Simulation summary

Mg2Pt4AlSi3 (#115), neutral Pt-on-Mg antisite defect (Pt_{Mg}), 40-atom simulation cell / DFT-LDA / density of states within about 0.4 eV of the Fermi energy 0.388 states/eV per atom
TaWGeSi3 (P4mm), Zr substituting for W, 1 in 4 / HSEsol+SOC / density of states within about 0.4 eV of the Fermi energy 0.218 states/eV per atom
HoTl3 (#221) / hybrid DFT (HSE06) / calculated Eg 0.00 eV
Si2GeSn (#24), neutral Ge-on-Si antisite defect (Ge_{Si}) (next to 2 Ge and 2 Si), 32-atom simulation cell / hybrid DFT (HSE06) / calculated widest gap in the density of states around EF 0.773 eV / calculated energy gap between occupied and unoccupied states 0.773 eV
SnSi3Ge4 (#42), Sn-site Bi (Bi_{Sn}), 1/4 substitution / DFT (r2SCAN) / cell length a 8.098 Å / b 16.07 Å / unit-cell edge length c 11.36 Å / average distance from the dopant site to its 4 nearest neighbors 2.725 Å / lattice volume change on a per-atom basis 0.727 %
Pt3Cu4 (R3), Ni substituting for Cu (site 1 of 2), 1 in 16 / vdW-DF / density of states within about 0.4 eV of the Fermi energy 0.731 states/eV per atom
La6NO5(0 1 0) surface (#12), 5.4 Å thick film / hybrid DFT (HSE06) / calculated Eg 0.00 eV
TiNbMoGa (P4mm), Ge substituting for Ga, 1 in 8 / SevenNet-l3i5 (machine-learned potential) / ΔE_sub -0.37 eV
Ta4Co3 (#191), neutral B interstitial defect (B_{i}), 28-atom simulation cell / HISS / density of states within about 0.4 eV of the Fermi energy 0.456 states/eV per atom
Ta3NbO10 (#8), O-site N (N_{O}) (site 8 of 8), 5% N doping / DFT (PBEsol) / total magnetization of the cell 1 Bohr magnetons / maximum site-projected spin moment 0.242 Bohr magnetons
CoIrPt4Al8 (C2/m) / DFT (r2SCAN) / formation energy -1.00 eV/atom
yttrium scandate (YScO3) (#62), Sc-site Re (Re_{Sc}), 1/8 substitution / DFT (r2SCAN) / total magnetization of the cell 2 Bohr magnetons
BaAu3Si (#107) / DFT (r2SCAN) / volume per atom 22.6 Å3/atom
RbO4I (I41/a), (001) surface, 9.7 Å film / BLYP / calculated smallest valence-to-conduction band gap at the same k-point 2.950 eV
Ge2As2Te5 (#164), Ge-site Sn (Sn_{Ge}), 1/8 substitution / PET-OMat-S (machine-learned potential) (remark: doubtful: it includes the strain energy of another functional's geometry) / ΔE_sub -0.29 eV
Cs2RhF4Cl2(1 0 0) surface (#139), 3.5 Å thick film / hybrid DFT (HSE06) / magnetic moment 0.11 Bohr magnetons per atom